DFT results

| formula | symmetry | system | functional | result |
|---|---|---|---|---|
| monoclinic Cd₂HgZnS₄ | #6 | (001) plane strained biaxially by +1.5% | r2SCAN | longest center-to-vertex distance in the Hg coordination polyhedron 2.571 Å; εzz (z normal to the (001) plane) -1.643 % |
| monoclinic Hf₃CdHg₂Ga₆ | #12 | pressure: 9 GPa | r2SCAN | longest center-to-vertex distance in the Hg coordination polyhedron 2.946 Å; volumetric change -6.767 % |